Calculated properties

## CuSc3Si2Zn3 (P-62m, #189)
r2SCAN meta-GGA results
minimum Zn–Si interatomic distance: 2.50 Å
minimum Cu–Zn interatomic distance: 2.54 Å
minimum Sc–Cu interatomic distance: 2.72 Å

## Al3CsO21Se8 (P-62c, #190)
r2SCAN meta-GGA results
minimum Se–O interatomic distance: 1.67 Å
minimum Al–O interatomic distance: 1.87 Å
minimum Cs–O interatomic distance: 3.20 Å

## Au2GaSr (Pnma, #62)
r2SCAN meta-GGA results
minimum Au–Ga interatomic distance: 2.61 Å
minimum Sr–Au interatomic distance: 3.19 Å

## C14H12O8S4 (P-1, #2)
r²SCAN+rVV10 results
minimum C–H interatomic distance: 1.09 Å
minimum C–O interatomic distance: 1.21 Å
nearest-neighbour spacing d(C–C): 1.35 Å
minimum C–S interatomic distance: 1.74 Å

## AgMnNpS4 (Imma, #74)
r2SCAN meta-GGA results
minimum Mn–S interatomic distance: 2.41 Å
minimum Ag–S interatomic distance: 2.49 Å
minimum Np–S interatomic distance: 2.64 Å

## Ca6NP2 (P21/c, #14)
r²SCAN+rVV10 results
minimum Ca–N interatomic distance: 2.37 Å
minimum Ca–P interatomic distance: 2.87 Å

## Au2Si2Y (P4/nmm, #129)
r2SCAN meta-GGA results
minimum Au–Si interatomic distance: 2.41 Å
minimum Y–Si interatomic distance: 3.16 Å

## C12H15N3O7S (P21, #4)
r²SCAN+rVV10 results
minimum H–O interatomic distance: 0.97 Å
minimum H–N interatomic distance: 1.01 Å
minimum C–H interatomic distance: 1.08 Å
minimum C–O interatomic distance: 1.24 Å
minimum C–N interatomic distance: 1.34 Å
nearest-neighbour spacing d(C–C): 1.38 Å

## Ga2PdSc (Cmcm, #63)
r2SCAN meta-GGA results
minimum Pd–Ga interatomic distance: 2.56 Å
minimum Sc–Pd interatomic distance: 2.80 Å

## CoNi2W (I-4m2, #119)
r2SCAN meta-GGA results
minimum Co–Ni interatomic distance: 2.54 Å
minimum W–Co interatomic distance: 2.54 Å
minimum W–Ni interatomic distance: 2.54 Å

## LaRuSi3 (I4mm, #107)
r2SCAN meta-GGA results
minimum Ru–Si interatomic distance: 2.37 Å
minimum La–Si interatomic distance: 3.12 Å

## Ba2In5Mg3 (P-4m2, #115)
r2SCAN meta-GGA results
nearest-neighbour spacing d(In–In): 2.88 Å
minimum Mg–In interatomic distance: 2.95 Å
minimum Ba–In interatomic distance: 3.71 Å

## YCuSnSe3 (Cmcm)
r2SCAN meta-GGA results
minimum Cu–Se interatomic distance: 2.44 Å
minimum Y–Se interatomic distance: 2.86 Å
minimum Sn–Se interatomic distance: 3.06 Å

## EuO6Pb2Sb (R-3, #148)
r2SCAN meta-GGA results
minimum Sb–O interatomic distance: 2.00 Å
minimum Eu–O interatomic distance: 2.31 Å
minimum Pb–O interatomic distance: 2.60 Å

## CoSe3TlU (Cmcm, #63)
r²SCAN+rVV10 results
minimum Co–Se interatomic distance: 2.40 Å
minimum U–Se interatomic distance: 2.81 Å
minimum Tl–Se interatomic distance: 3.31 Å

## Ag4Au5Zn (P4/mmm)
r2SCAN meta-GGA results
minimum Au–Zn interatomic distance: 2.72 Å
minimum Ag–Au interatomic distance: 2.91 Å